Simulation summary

* PtPd2Te3Se3 in P3m1, neutral Pd vacancy (site 1 of 2), 36-atom cell, from the pure elements: MACE-MPA-0 (machine-learned potential) formation energy 1.77 eV
* Ag2Al2Se3Te in C2: DFT (PBEsol) shear modulus (Hill average) 17.85 GPa, Young's modulus (Hill average) 48.58 GPa, Poisson's ratio (Hill average) 0.360
* HfTi2SiO8 in Cmm2: hybrid DFT (HSE06) lattice constant a 6.391 Å, lattice constant b 6.458 Å, lattice constant c 5.923 Å
* MgLu2TiO6 in P2_1/c, Sc_Ti defect, 1 in 4: r2SCAN+rVV10 substitution energy 2.39 eV
* HfNb3WC5 in R3m: DFT (PBEsol) density of states within about 0.4 eV of the Fermi level 0.332 states/eV per atom
* CaLa2Zn (110) in P4mm, 12.9 Å film: DFT (r2SCAN) surface energy 0.69 J/m²
* Si3Ge2Sn in Pm, V_Sn^{×} defect (next to 1 Ge and 3 Si), 24-atom cell: hybrid DFT (HSE06) computed gap between filled and empty levels 0.000 eV
* B5P2AsSb2 in C2: SG4 volume 14.1 Å³ per atom
* Pd5Au in Cmmm, (010) surface, 11.7 Å film: WC computed band gap 0.00 eV
* Ag5Cu2 in I4/mmm, Mg_Ag defect (site 3 of 3), 1 in 25: r2SCAN+D4 density of states within about 0.4 eV of the Fermi level 0.272 states/eV per atom
* Mn3Co4Al in I4/mmm, Zn substituting for Al, 1 in 4: DFT (PBEsol) substitution energy 1.27 eV
* InGaS2 in P21/m, (010) surface, 5.5 Å film: r2SCAN+rVV10 ionization potential 5.25 eV
* BaMnRhP2 in I-4m2: DFT (PBEsol) density of states within about 0.2 eV of the Fermi level 0.502 states/eV per atom, shear modulus (Hill average) 54.93 GPa, Young's modulus (Hill average) 138.0 GPa, elastic constant C11 197.9 GPa, elastic constant C12 75.36 GPa, elastic constant C13 58.97 GPa
* La3Pt4Ge2 (010) in C2/m, 6.5 Å film: PET-OMat-S (machine-learned potential) surface energy 1.07 J/m²
* Ti8CN4 in R-3m, V_N^{×} defect (site 1 of 2), 26-atom cell: r2SCAN+D3(BJ) density of states within about 0.4 eV of the Fermi level 0.599 states/eV per atom
* Hf2TaSSe5 in Cm: BEEF-vdW (remark: doubtful: it includes the strain energy of another functional's geometry) formation energy -1.15 eV per atom
* ordered Ba0.2Ca0.8Te0.4Se0.6 in Cm: r2SCAN+SOC computed band gap 1.88 eV
* La3In5 in Cmcm, Ge_In defect (site 3 of 3), 1 in 20: DFT (r2SCAN) density of states within about 0.4 eV of the Fermi level 0.630 states/eV per atom
* LaIrCoSi2 in I-4m2, Mn substituting for Co, 1 in 5: PET-OMat-S (machine-learned potential) substitution energy 0.24 eV
* gold, Na_Au defect, 1 in 27: r2SCAN+SOC substitution energy -0.84 eV
* Pb4Cd2SnTe7 in Cm, Sb_Pb defect (site 2 of 4), 1 in 12: DFT (r2SCAN) computed gap between filled and empty levels 0.000 eV
* Mg6ZnIn2 in P-62m, V_Mg^{×} defect (12-fold site), 27-atom cell, from the pure elements: TM (remark: doubtful: it includes the strain energy of another functional's geometry) formation energy 1.14 eV
* MgZn2WN4 in I-42m: DFT (r2SCAN) mean electron effective mass 0.65 electron masses
* PtSeTe in P-3m1: rev-vdW-DF2 volume 22.8 Å³ per atom